Calculated properties

Th2BeC2 in I4/mmm
functional: r2SCAN meta-GGA
mean Bader effective charge QB of Th: 1.82 e
mean Bader effective charge QB of Be: 1.40 e
mean Bader effective charge QB of C: -2.52 e

LaZnGeO in P4/nmm
functional: r2SCAN meta-GGA
lanthanum 5d occupation number per atom: 1.4
centroid of the occupied La 5d PDOS (EF = 0): -3.85 eV
lanthanum 4f occupation number per atom: 0.2
centroid of the occupied La 4f PDOS (EF = 0): -2.86 eV
zinc 3d occupation number per atom: 9.9
centroid of the occupied Zn 3d PDOS (EF = 0): -7.31 eV